Simulation summary

Within DFT-r2SCAN, an O atom (of a hydroxyl; neighbours Zn at 2.03 Å (which has 4 O), Zn at 2.05 Å (4 O), In at 2.15 Å (5 O); H at 0.969 Å; 0.97 Å from the defect) at an O vacancy holding two H (charge +2; as one H on metal and a hydroxyl; the missing O was bonded to 2 Ga and 1 Zn; nearest metals Ga at 1.8 Å, Zn at 2.0 Å, Ga at 2.7 Å, Zn at 3.1 Å and Zn at 3.6 Å) in low-density a-InGaZnO$_4$ (ρ = 5.24 g/cm³) (remark: not checked against measurements; a learned potential made the glass; without the cell's charged background, about 0.2 eV higher per unit of positive charge; with the core hole its sign may differ) is found to have an initial-state O 1s binding-energy shift (relative to its element's mean in the defect-free film) of 1.28 eV and an initial-state O 1s binding-energy shift (relative to the same atom without the defect) of 2.22 eV.